crystal  functional  remark  distance to the nearest Si atom (at the easiest hop's saddle) [Å]  height above the clean surface's outermost atom (at the easiest hop's saddle) [Å]  Bader charge (at the easiest hop's saddle) [e]  magnitude of its Hirshfeld spin moment (at the easiest hop's saddle) [μB]
single W adatom on clean NiSi(010) (Pnma setting with b as the shortest axis)  r2SCAN+rVV10  the thin slab distorts; the surface is metastable, as it has a lower form  2.35  1.47  0.05  2.81